Computed values

compound  space group  case  functional  remark  result
tetragonal ordered LuW$_{0.5}$Mo$_{0.5}$  P4mm  lattice parameters set to Sc$_2$WMo values  HSE06  -  D(E) averaged from about 0.2 eV below to about 0.2 eV above E$_F$ 0.474 states/eV per atom; average v$_F$ 4.980 10⁵ m/s
trigonal As$_5$P$_3$  P3m1  +3% uniaxial strain parallel to [11$\bar{2}$0]  HISS+SOC  -  D(E) averaged from about 0.2 eV below to about 0.2 eV above E$_F$ 0.057 states/eV per atom
trigonal ordered W$_{0.75}$Mo$_{0.25}$N  P3m1  -  r2SCAN  -  D(E) averaged from about 0.2 eV below to about 0.2 eV above E$_F$ 0.619 states/eV per atom
trigonal TiSTe  P3m1  -  HSE06  -  D(E) averaged from about 0.2 eV below to about 0.2 eV above E$_F$ 0.278 states/eV per atom
monoclinic PtNb$_2$Ta$_2$  Cm  +2.4% uniaxial strain parallel to [010]  optB86b-vdW  -  D(E) averaged from about 0.2 eV below to about 0.2 eV above E$_F$ 0.817 states/eV per atom
orthorhombic VW$_2$Nb$_2$Ta  Cmmm  -  r2SCAN  -  D(E) averaged from about 0.2 eV below to about 0.2 eV above E$_F$ 1.024 states/eV per atom; Drude plasma energy ħω_p averaged over directions 7.224 eV; direction-averaged ρλ 5.957 10⁻¹⁶ Ω m²
trigonal Sn$_2$CuNiCo  P3m1  (11$\bar{2}$0) biaxial strain, ε$_∥$ = +2%, ε$_⊥$ = 0  vdW-DF-cx  -  D(E) averaged from about 0.2 eV below to about 0.2 eV above E$_F$ 0.642 states/eV per atom; strain energy per atom 11.93 meV per atom; average in-plane stress (tensile positive) 5.407 GPa
tetragonal AlPt$_2$Mo$_4$Nb  P$\bar{4}$m2  -  HISS  -  D(E) averaged from about 0.2 eV below to about 0.2 eV above E$_F$ 0.601 states/eV per atom
trigonal Zn$_2$LaCaAs$_2$  P$\bar{3}$m1  -  optB88-vdW  doubtful: the average over energy may be far from the value at the Fermi level itself, and can even change the other way  D(E) averaged from about 0.2 eV below to about 0.2 eV above E$_F$ 0.558 states/eV per atom
rhombohedral PbSn$_6$Si$_3$  R3m  lattice parameters set to Sn$_6$GeSi$_3$ values  HSE06  -  D(E) averaged from about 0.2 eV below to about 0.2 eV above E$_F$ 0.100 states/eV per atom
tetragonal PdZr$_2$Sb$_3$  P$\bar{4}$m2  -  r2SCAN-L  -  D(E) averaged from about 0.2 eV below to about 0.2 eV above E$_F$ 0.488 states/eV per atom
BaMg2Cu2  I4/mmm  on the lattice of CaMg2Cu2  MS2  -  D(E) averaged from about 0.2 eV below to about 0.2 eV above E$_F$ 0.516 states/eV per atom